DFT results

1. rhombohedral Bi, (0001) surface, film 7.8 angstroms in thickness: MACE-MPA-0 (machine-learned potential) E_surf 0.16 J/m² [expt.: Bi (phase not stated): mean surface energy = 0.55 J/m² (523 K, approximate value)]
2. Fe₂SeTe [Pmmn, no. 59], (100) surface, film 3.9 angstroms in thickness: PBEsol E_surf 0.34 J/m²
3. rutile TiO2 [P42/mnm], (110) surface, 12.9 Å film: SevenNet-l3i5 (machine-learned potential) E_surf 0.35 J/m² [expt.: TiO2 (rutile, P42/mnm): mean surface energy = 2.2 J/m² (calorimetry)]
4. NbAs (niobium arsenide) [I4₁md, no. 109], (100) surface, film 3.5 angstroms in thickness: rev-vdW-DF2 (remark: doubtful: it includes the strain energy of another functional's geometry) E_surf 1.98 J/m²
5. InI [Cmcm], (100) surface, 4.7 Å film: r2SCAN E_surf 0.12 J/m²
6. NbC (niobium carbide) [F-43m, no. 216], (110) surface, film 8.6 angstroms in thickness: SevenNet-l3i5 (machine-learned potential) E_surf 1.66 J/m² [expt.: NbC (Fm-3m): mean surface energy = 2.35 J/m²]
7. MoRu [P-6m2], (11-20) surface, 5.5 Å film: PBE (remark: doubtful: it includes the strain energy of another functional's geometry) E_surf 2.70 J/m²
8. RuGe (ruthenium germanide) [Pm-3m, no. 221], (110) surface, film 4.2 angstroms in thickness: PBEsol E_surf 1.70 J/m²